DFT results

Task: estimate the r2SCAN result for tetragonal HfNi3 in #139.
Answer: root-mean-square Fermi velocity 4.11 10⁵ m/s, plasma frequency along a 3.42 eV, plasma frequency along b 3.42 eV and plasma frequency along c 1.75 eV

Task: estimate the HSE06 result for triclinic Lu3As5O12 in #1.
Answer: net moment 0.00 μB per atom

Task: estimate the HSE06 result for barite-type strontium fluoroberyllate.
Answer: theoretical least direct gap 9.91 eV

Q: What does r2SCAN give for tetragonal vanadium diarsenide in #140?
A: The net moment is 0.00 μB per atom.

Task: estimate the r2SCAN+rVV10 result for tetragonal GdZn8In14AlSn8Sb32 in #81 (remark: the magnetic order is undecided).
Answer: net moment 0.11 μB per atom

Task: estimate the RPBE result for the (110) surface of Fe13Ir3 in P4/mmm.
Answer: adsorption energy of O by RPBE -0.80 eV, adsorption energy of N by RPBE -0.90 eV and adsorption energy of N less that of O by RPBE -0.10 eV

Task: estimate the r2SCAN result for orthorhombic IrAlSi in #38.
Answer: energy of formation -0.66 eV per atom

Q: What does PBEsol give for orthorhombic WMn2B4 in #71?
A: The shear modulus is 216 GPa and the Young's modulus is 529 GPa.

Task: estimate the r2SCAN result for hexagonal W2RuN in #187.
Answer: bulk modulus 364 GPa

Q: What does r2SCAN+rVV10 give for monoclinic CuIrTe4 in #14?
A: The shear modulus is 49 GPa and the Young's modulus is 123 GPa.

Q: What does r2SCAN give for monoclinic KCa2LaFe2O6(TeO3) in #4?
A: The net moment is 0.00 μB per atom.

Q: What does r2SCAN give for tetragonal Co2IrPd6Pt in #129?
A: The volume is 14.2 Å³ per atom.

Q: What does a learned potential, on slabs that it relaxed and DFT didn't give for orthorhombic Cs2MgSnSe2S2 in #18?
A: The mean surface energy of the equilibrium shape, from slabs that a learned potential relaxed and DFT didn't is 0.36 J/m², the share of the equilibrium shape on its main form of face, from slabs that a learned potential relaxed and DFT didn't is 31 %, the flatness of the equilibrium shape, from slabs that a learned potential relaxed and DFT didn't is 1.05, the elongation of the equilibrium shape, from slabs that a learned potential relaxed and DFT didn't is 1.59 and the sphericity of the equilibrium shape, from slabs that a learned potential relaxed and DFT didn't is 0.86.

Q: What does r2SCAN+D4 give for triclinic La6Sn6V5S22 in #2?
A: The volume is 22.0 Å³ per atom.

Q: What does r2SCAN give for tetragonal CsLaIr4Ge2Si2(001) in #123?
A: The surface energy is 0.33 J/m².

Q: What does r2SCAN+rVV10 give for monoclinic Sr9B8O2N12S5 in #5?
A: The bulk modulus is 58 GPa.

Task: estimate the r2SCAN+rVV10 result for hexagonal TlVCl3(10-10) in #194.
Answer: ionization potential 4.64 eV

Q: What does r2SCAN give for orthorhombic LaAg7Zn5 in #44?
A: The shear modulus is 25 GPa and the Young's modulus is 69 GPa.

Task: estimate the r2SCAN result for cubic Mg12Zn3TcTe16 in #217.
Answer: shear modulus 14 GPa and Young's modulus 39 GPa

Q: What does r2SCAN give for orthorhombic NiIr2Sn3 in #65?
A: The shear modulus is 73 GPa and the Young's modulus is 189 GPa.

Task: estimate the r2SCAN result for orthorhombic LaAg5In in #62.
Answer: shear modulus 20 GPa and Young's modulus 55 GPa

Q: What does r2SCAN give for monoclinic Li2Ta5Ru3Ir3Al2Sn3 in #5?
A: The volume is 16.5 Å³ per atom.

Task: estimate the r2SCAN result for trigonal HfTa2Co2CuInSn2 in #156.
Answer: volume 18.0 Å³ per atom

Q: What does HSE06 give for monoclinic Ag6Re2O8TeSe in #4?
A: The theoretical least direct gap is 2.30 eV and the theoretical band gap with spin-orbit coupling is 2.27 eV.